1. As2SSe2, 2D sheet: PET-OMAD-S+D3(BJ) (machine-learned potential) alloy formation energy referenced to the corresponding As2Se3 and As2S3 sheets -1.036 meV/atom
2. As4Se3S3, sheet: PET-OMAD-S+D3(BJ) (machine-learned potential) alloy formation energy referenced to the corresponding As2Se3 and As2S3 sheets 2.893 meV/atom